Mo4Rh3Pt [Fmm2, orthorhombic] was studied in DFT (LDA), where its density of states N(E) averaged over approximately E_F ± 0.2 eV equals 0.650 states/eV per atom.
Mg2ScPd3 [P4/mmm, tetragonal] (+3% uniaxial strain along [110], other dimensions held) was studied in sX-LDA, where its density of states N(E) averaged over approximately E_F ± 0.2 eV equals 0.386 states/eV per atom.
Within DFT-HSE06, ZrVW2 [P4/mmm] (on the lattice of NbVW2) is found to have a density of states N(E) averaged over approximately E_F ± 0.2 eV of 0.964 states/eV per atom and a Fermi velocity averaged over the Fermi surface of 5.374 10⁵ m/s.
Within DFT-HSE06, L11 PdAg is found to have a density of states N(E) averaged over approximately E_F ± 0.2 eV of 0.341 states/eV per atom and a Fermi velocity averaged over the Fermi surface of 8.293 10⁵ m/s.